{"formula": "Hf6N2O", "sg": "P-31m", "case": "selenium replacing nitrogen, on 1 of 6 sublattice sites", "xc": "PBEsol", "substitution energy [eV]": 3.26}